DFT results

Task: estimate the OFR2 result for MgLaPtGe2 (magnesium lanthanum platinum germanide) (I-4m2).
Answer: DOS near EF (about ±0.2 eV) 0.257 states/eV per atom

Q: What does r2SCAN give for Ta3MoN4 (tantalum molybdenum nitride) (P-6m2)?
A: The DOS near EF (about ±0.2 eV) is 0.367 states/eV per atom.

Task: estimate the r2SCAN+SOC result for the Ag-In-Sn compound AgInSn (R-3m).
Answer: DOS near EF (about ±0.2 eV) 0.393 states/eV per atom

Q: What does r2SCAN give for Ni4N (Pm-3m) (+1.2% biaxial strain in the (001) plane) (remark: doubtful: the cells may be in different spin or electronic states, so their differences needn't come from the stated change)?
A: The DOS near EF (about ±0.2 eV) is 1.388 states/eV per atom, the spin polarisation near the Fermi level is -67.74 %, the maximum local spin moment is 0.797 Bohr magnetons, the strain energy is 3.855 meV atom⁻¹ and the mean biaxial stress (tension positive) is 4.869 GPa.

Q: What does LAK give for CaZrSb2 (calcium zirconium antimonide) (R3m)?
A: The DOS near EF (about ±0.2 eV) is 0.259 states/eV per atom and the average vF is 5.523 10⁵ m/s.

Task: estimate the rev-vdW-DF2 result for the W-Nb-Mo compound W4Nb3Mo (Cm).
Answer: DOS near EF (about ±0.2 eV) 0.478 states/eV per atom

Q: What does LDA give for the W-Al compound WAl (P4/nmm)?
A: The DOS near EF (about ±0.2 eV) is 0.476 states/eV per atom and the average vF is 4.589 10⁵ m/s.

Q: What does r2SCAN+D3(BJ)-ATM give for Pd5SnAs (palladium tin arsenide) (P4/mmm)?
A: The DOS near EF (about ±0.2 eV) is 0.479 states/eV per atom.

Q: What does r2SCAN give for ZrTiVS6 (zirconium titanium vanadium sulfide) (P3m1) (on the lattice of ZrTiSnS6)?
A: The DOS near EF (about ±0.2 eV) is 0.332 states/eV per atom, the spin polarisation near the Fermi level is 91.30 % and the maximum local spin moment is 1.353 Bohr magnetons.

Task: estimate the mBEEF result for the Pt-Pd-Ni compound PtPdNi4 (F-43m) (on the lattice of MnPdNi4).
Answer: DOS near EF (about ±0.2 eV) 0.939 states/eV per atom, spin polarisation near the Fermi level -70.87 % and maximum local spin moment 0.759 Bohr magnetons

Task: estimate the r2SCAN result for the Sr-La-Ni compound Sr2LaNi (P4mm) (on the lattice of Ca2LaNi).
Answer: DOS near EF (about ±0.2 eV) 0.876 states/eV per atom, average vF 2.664 10⁵ m/s, Drude ħω_p (rms average over x, y and z) 2.639 eV, in-plane Drude plasma frequency 2.740 eV, intraband plasma energy for polarisation parallel to the c axis 2.423 eV and ⟨ρλ⟩ (orientational average) 20.65 10⁻¹⁶ Ω m²

Q: What does WC give for the Ta-W-Nb compound TaW2Nb (C2/m) (on the lattice of TaW2Mo)?
A: The DOS near EF (about ±0.2 eV) is 0.696 states/eV per atom and the average vF is 6.604 10⁵ m/s.

Task: estimate the BEEF-vdW result for the Zr-Al-In compound Zr2AlIn (I4/mmm) (on the lattice of Zr2ZnIn).
Answer: DOS near EF (about ±0.2 eV) 0.726 states/eV per atom and average vF 4.300 10⁵ m/s

Task: estimate the PBEsol result for Ta2MoCN2 (Pm).
Answer: DOS near EF (about ±0.2 eV) 0.181 states/eV per atom, arithmetic mean of the Voigt and Reuss shear moduli 172.5 GPa, VRH-averaged elastic modulus E 437.9 GPa, Drude ħω_p (rms average over x, y and z) 3.243 eV, ⟨ρλ⟩ (orientational average) 26.77 10⁻¹⁶ Ω m² and Poisson's ratio (Voigt–Reuss–Hill average) 0.269

Q: What does LDA give for the Ti-Rh-Ag compound TiRhAg2 (I4/mmm) (at 4.5 GPa)?
A: The DOS near EF (about ±0.2 eV) is 0.405 states/eV per atom and the average vF is 4.189 10⁵ m/s.

Q: What does LDA give for CaAuSi (calcium gold silicide) (P4/nmm)?
A: The DOS near EF (about ±0.2 eV) is 0.543 states/eV per atom.